First-principles data

tetragonal La2 Ni1 O4 (I4/mmm, tetragonal), element: Ni
functional: r2SCAN+U+V (U and V by linear response)
maximum local magnetic moment (r2SCAN+U+V): 1.69 μB

orthorhombic Cu1 F6 K2 Mn1 (Cmc2_1, orthorhombic), element: Cu
functional: r2SCAN+U+V (U and V by linear response)
maximum local magnetic moment (r2SCAN+U+V): 4.17 μB

rhombohedral Co1 Mn1 S2 (R3m, rhombohedral), element: Co
functional: r2SCAN+U+V (U and V by linear response)
maximum local magnetic moment (r2SCAN+U+V): 4.31 μB

monoclinic F6 Fe1 Mg1 Mn1 (C2/m, monoclinic), element: Mn
functional: r2SCAN+U+V (U and V by linear response)
maximum local magnetic moment (r2SCAN+U+V): 4.27 μB

trigonal Br6 Li1 Mn1 Ru1 (P312, trigonal), element: Ru
functional: r2SCAN+U+V (U and V by linear response)
maximum local magnetic moment (r2SCAN+U+V): 4.60 μB

monoclinic Ag1 F6 Ti1 (P2_1/c, monoclinic), element: Ag
functional: r2SCAN+U+V (U and V by linear response)
maximum local magnetic moment (r2SCAN+U+V): 0.58 μB

monoclinic F10 Mn3 Ni2 (C2/m, monoclinic), element: Mn
functional: r2SCAN+U+V (U and V by linear response)
maximum local magnetic moment (r2SCAN+U+V): 4.29 μB

rhombohedral As1 Cr1 Mn1 (R-3m, rhombohedral), element: Mn
functional: r2SCAN+U+V (U and V by linear response)
maximum local magnetic moment (r2SCAN+U+V): 4.44 μB

rhombohedral Cl4 Cs1 Mn1 (R-3, rhombohedral), element: Mn
functional: r2SCAN+U+V (U and V by linear response)
maximum local magnetic moment (r2SCAN+U+V): 4.03 μB

Ba2Fe2O5 (I-42m), element: Fe
functional: r2SCAN+U+V (U and V by linear response)
maximum local magnetic moment (r2SCAN+U+V): 3.72 μB

Mn(IO3)2 (P21)
functional: r2SCAN+U+V (U and V by linear response)
maximum local magnetic moment (r2SCAN+U+V): 4.27 μB

WMoCl6 (R32), element: Mo
functional: r2SCAN+U+V (U and V by linear response)
maximum local magnetic moment (r2SCAN+U+V): 2.17 μB